DFT results

3R-MoS2 (space group R3m), Ti on Mo's site, with the pure elements as reservoirs / r2SCAN+rVV10 with HSE06 band edges (remark: not checked against measurements) / formation energy with the Fermi level at midgap: -0.99 eV / ground-state defect charge for E_F − E_V = E_g/2: -1 e
gas-phase reaction Hf(CH3O)(MeCp)2(CH3) + B(OH)(OSiH3)2 → Hf(OB(OSiH3)2)(MeCp)2(CH3) + CH3OH, second reactant: a molecular model of boron's hydroxyl; surface modeled: silica / ωB97X-D3(BJ) / Hf-O bond length in the first product (bond formed by the reaction): 1.99 Å / Hf-O Mayer BO (bond formed, product 1): 0.86 / Hirshfeld charge q(Hf) in the first product: 0.58 e / d(H–O) of the new bond in the second product: 0.96 Å / second-product Mayer bond order for the newly created H–O bond: 0.98
cubic Ta (space group Im3̄m), Mn_Ta / RPBE (remark: it's magnetic in only some functionals) / local magnetic moment of the Mn defect atom, positive when parallel to the cell's total moment: 1.98 Bohr magnetons
tetragonal CuAl₂ (space group I4/mcm), randomly distributed substitutional Al on Cu sites, c = 11.9/100 per lattice site, or 36% relative to Cu sites only / GGA-PBEsol / typical Cu–Cu NN distance: 2.50 Å / typical d_NN(Cu→Al): 2.47 Å / typical Al–Al NN distance: 2.67 Å
first transition state in the aqueous cleavage of the Si-Si bond of Si(SiH3)2(OH)-SiH3 (a cluster model of silicon) by F⁻, 4 further explicit waters, etchant at 1 mol/L, associative path; at this point: Si-F forms / B3LYP-D4/C-PCM / Si–Si distance to the leaving group: 2.342 Å / magnitude of the imaginary frequency ν‡: 66 1/cm / interatomic distance r(Si-F) for the developing bond: 2.298 Å / angle between the incoming and leaving groups at the reaction center: 76 deg
amorphous In-Zn oxide (In:Zn = 1:2), In atom (bonded to 5 O; to 6 O without the defect; 2.65 Å from the defect) at an O vacancy holding two H (charge +2; as one H on metal and a hydroxyl; the missing O was bonded to 2 In and 2 Zn; nearest metals Zn at 2.0 Å, In at 2.1 Å, In at 2.6 Å, Zn at 3.0 Å and Zn at 3.0 Å) / r²SCAN (remark: such values missed their lab check, which had only other elements; a learned potential made the glass) / C_Q(¹¹⁵In): -250 MHz / asymmetry parameter of the nuclear quadrupole interaction: 0.79
AlN(0001) (top-layer Al sites: 75% Al-NH₂, 25% Al-NH₃), etch step *Al + *NH2 + HF(g) → *Al-F + NH3(g) (HF turning NH2 into NH3), periodic slab with a lateral area of 1.00 nm² / r2SCAN+rVV10 (remark: the polar slab has an unscreened field; the saddle covers only a later part of the step; charges from the smooth valence density) / q_Bader(reacting Al) at the TS: 2.42 e / q_Bader(reacting N) at the TS: -1.59 e / q_Bader(reacting F) at the TS: -0.84 e / q_Bader(reacting H) at the TS: 0.54 e
Si in place of Al at the 180° domain wall on (10-10) in wurtzite AlN, the zigzag inversion boundary IDB*, charge +1, one defect per 185 Å² of wall / r2SCAN on r2SCAN+rVV10 geometries (remark: not checked against measurements; uncorrected for its images' field, which can attract the wall) / E_b to the domain wall (positive if attractive): 0.096 eV / abs(E_domain 1 − E_domain 2) of the defect: 0.000 eV
the gas-phase dissociative electron attachment e⁻ + AlHI2 → AlI2 + H⁻ / B2GP-PLYP-D3(BJ)//ωB97X-D3(BJ) (remark: not checked against measurements) / thermochemical reaction threshold ΔE(0 K): 2.76 eV
gaseous WHCl, name: chlorohydridotungsten / binary-encounter-Bethe (BEB) theory on Hartree-Fock orbitals with an ωB97M-V threshold (remark: not checked against measurements; Hartree-Fock's electronic state may differ from DFT's) / total electron-impact ionization cross section at 10 eV: 0.323 Å² / total electron-impact ionization cross section at 12 eV: 0.861 Å² / total electron-impact ionization cross section at 15 eV: 2.36 Å² / total electron-impact ionization cross section at 20 eV: 4.79 Å² / total electron-impact ionization cross section at 30 eV: 7.52 Å² / total electron-impact ionization cross section at 50 eV: 9.29 Å²
amorphous Al3O3N, reaction Al-O + H2O → Al-OH + H-O of one molecule with one Al-O bond, at one 1.74 Å bond picked for a low transition state, with the attacked Al bonded to 3 O and 1 N, and the leaving O to 3 Al at angles of 117° and 126° to the bond / r2SCAN+rVV10 (remark: not checked against measurements; a learned potential made the glass; other bonds change too; the search is unsure in glasses with a metal) / energy of the pre-reaction complex relative to the gas-phase molecule and the bare glass: -0.47 eV
non-crystalline Si₃N₄ with 4.3 surface NH₂ and 4.3 surface NH per square nanometer, RuO4 adsorbed on a full inhibitor layer of octylphosphonic acid (bound by OctPO3H2 + NH2* → PC8H18O3* + NH3; 4.3 per nm²), less one molecule per cell,, lateral cell area: 1.16 nm² / HSE06-D3(BJ)//r2SCAN+rVV10 (remark: not checked against measurements; one patch of a glass that a learned potential made; the reference layer relaxed to a lower form; the slab has a lower form) / energy change on adsorption of the intact molecule (negative if bound): -0.37 eV